When FeZnTe2 (P-4m2) is calculated with DFT-PBEsol, the maximum atom-resolved spin moment is 2.807 μ_B.